Formula & Symmetry & System & Functional & Remark & Result \\
\hline
RhPd4 & R-3m & - & r2SCAN+rVV10 & - & density of states N(E) averaged over approximately E$_F$ ± 0.2 eV 1.833 states/eV per atom \\
CaAg$_4$P$_2$ & P4$_2$/mnm, tetragonal & (001) face, 4.1 Å film & HSE06 hybrid DFT & - & conduction band minimum below the vacuum level 3.65 eV \\
Nb$_2$Mn$_3$Rh & P6$_3$/mmc, hexagonal & - & DFT (PBEsol) & - & density of states N(E) averaged over approximately E$_F$ ± 0.4 eV 1.102 states/eV per atom \\
ZrSn$_2$O$_6$ & P-31m, trigonal & scandium substituting for zirconium (Sc$_{\mathrm{Zr}}$), 1 in 6 & HSE06 hybrid DFT & - & calculated width of the largest electronic gap close to E$_F$ 4.633 eV; calculated HOMO-LUMO gap 0.157 eV; net μ$_{spin}$ per cell 1 Bohr magnetons; max. atomic spin moment m$_s$ 0.101 Bohr magnetons \\
HfP2O6ClF & P3m1 & - & r2SCAN+D3(BJ) & doubtful & orientationally averaged effective hole mass (harmonic average) 2.682 m0 \\
B$_2$CS & I-42d, tetragonal & - & DFT (PBEsol) & - & enthalpy of formation -0.25 eV/atom \\
YCuMnGe$_2$ & I-4m2, tetragonal & neutral vacant copper site (Va$_{\mathrm{Cu}}$), 25-atom cell, from the pure elements & DFT (PBEsol) & - & energy of formation 0.98 eV \\
Ir3Ni & I4/mmm & (100) surface, 7.5 Å film & DFT-LDA & - & work function Φ 5.51 eV \\
Ir$_3$Pt & P4/mmm, tetragonal & (110) face, 9.6 Å film & DFT (PBEsol) & - & surface formation energy 3.02 J/m^2 \\
TiWP$_2$ & P-3m1, trigonal & neutral native titanium interstitial (Ti$_{\mathrm{i}}$), 36-atom cell & r2SCAN meta-GGA & - & max. displacement of host atoms 0.388 Å \\
FeCo$_2$Ni & R3m, rhombohedral & - & r2SCAN meta-GGA & doubtful: it includes the strain energy of another functional's geometry & enthalpy of formation 0.01 eV/atom \\
ordered In$_{0.8}$Ga$_{0.2}$N & R3m, rhombohedral & neutral fluorine interstitial (F$_{\mathrm{i}}$), 30-atom cell & r2SCAN meta-GGA & - & max. displacement of host atoms 0.705 Å \\
Ru$_2$Cl$_5$Br & Amm2, #38 & - & rev-vdW-DF2 & - & density of states N(E) averaged over approximately E$_F$ ± 0.4 eV 0.726 states/eV per atom \\
Mg7Ga4 & P-6m2 & Sn substituting for Ga (11-fold site), 1 in 12 & sX-LDA & - & density of states N(E) averaged over approximately E$_F$ ± 0.4 eV 0.296 states/eV per atom \\
TiRuRhZn & P4mm, tetragonal & (110) face, 8.6 Å film & DFT (PBEsol) & - & surface formation energy 2.31 J/m^2 \\
Cs2RbGaF6 & Fm-3m & - & HISS & - & calculated E$_g$ (direct) 9.485 eV \\
HfZrNb2Se6Te2 & Pm & - & DFT-LDA & - & calculated VBM–CBM gap 0.00 eV \\
RuIn2 & P4/mmm & neutral In interstitial, 24-atom cell & HSE06 hybrid DFT & - & density of states N(E) averaged over approximately E$_F$ ± 0.4 eV 0.392 states/eV per atom \\
PtPd$_5$ & P-6m2, hexagonal & - & HSE12s & - & calculated VBM–CBM gap 0.00 eV \\
BaPtNiAl5 & Imm2 & (010) surface, 14.4 Å film & DFT (PBEsol) & - & density of states N(E) averaged over approximately E$_F$ ± 0.2 eV 0.439 states/eV per atom \\
L12 Pt$_3$Sn & Pm-3m, cubic & lutetium substituting for tin (Lu$_{\mathrm{Sn}}$), 1 in 8 & DFT (PBEsol) & - & density of states N(E) averaged over approximately E$_F$ ± 0.4 eV 0.371 states/eV per atom \\
La2FeSnO6 & R-3 & (11-20) surface, 11.6 Å film & r2SCAN meta-GGA & not the ground state & conduction band minimum below the vacuum level 3.58 eV \\
TiWO$_5$ & Pmm2, orthorhombic & niobium substituting for tungsten (Nb$_{\mathrm{W}}$), 12.5% Nb & r2SCAN meta-GGA & - & cell parameter a 3.805 Å; b 12.59 Å; c-axis lattice parameter 3.842 Å; mean dopant-site bond length (CN = 6) 1.974 Å; relative change in mean atomic volume 0.276 % \\
CaZnO$_2$ & Pnma, orthorhombic & (001) face, 5.3 Å film & TM & - & ionisation energy 5.63 eV \\